PBEsol predicts that the (010) surface of NaLiAl2O4 [C2/m] (4.3 Å film) has a mean NN distance of 1.901 Å, a film thickness (nucleus to nucleus) of 3.555 Å and a minimum distance between any two atoms of 1.743 Å. PBEsol gives Ba4S3O [Pm-3m] an orientationally averaged electronic relative permittivity εr,∞ of 4.973, a polarization-averaged long-wavelength refractive index of 2.230 and a refractive index difference ne − no of 0.000. LDA predicts that a neutral P vacancy (site 4 of 5) in In2Ga2AlP5 [Cm] (30-atom cell, from the pure elements) (remark: doubtful: it includes the strain energy of another functional's geometry) has a defect formation energy of 2.4 eV. PBEsol gives a neutral N interstitial in Ti5Ge3 [No. 193] (32-atom supercell) a near-Fermi-level density of states (DOS, window half-width ≈ 0.4 eV) of 0.702 states/eV per atom. PBEsol predicts that a neutral C vacancy in CV2 [P-3m1] (27-atom cell, V-rich) has a defect formation energy of 1.0 eV. PBE predicts that ordered Si0.5Ge0.5(100) surface [No. 51] (5.9 Å thick hydrogen-passivated film) has a slab thickness between the outermost non-H nuclei of 3.943 Å and a smallest separation between two non-hydrogen atoms of 2.357 Å. HSE06@PBE predicts that a sheet of Si3C5 [No. 8] (1 layer thick) (remark: doubtful) has an EA of 3.8 eV. PBE predicts that ZnLiN(110) surface [No. 216] (8.7 Å thick film) has a mean NN distance of 2.080 Å, a film thickness (nucleus to nucleus) of 7.564 Å and a minimum distance between any two atoms of 2.005 Å.